With r2SCAN+rVV10, we obtain for the BaGdAuSe<sub>3</sub>(130) surface (Cmcm) (Au termination above BaSe) a local magnetic moment of the topmost Gd atoms of 6.98 μ_B. With DFT (r2SCAN), we obtain for the NiCr<sub>2</sub>Se<sub>4</sub>(20-1) surface (C2/m) (Se termination above Cr) a local magnetic moment of the topmost Cr atoms of 2.77 μ_B and a local magnetic moment of the topmost Ni atoms of 1.28 μ_B.